Calculations on SiHCl₃ on unpassivated, bare Mo(110) (coverage 0.89 × 10¹⁴ cm⁻², molecular state) with rev-vdW-DF2 (remark: at best metastable, as a reacted form is lower in r2SCAN+rVV10) yield a length of the shortest adsorbate-to-surface Cl-Mo bond of 2.75 Å.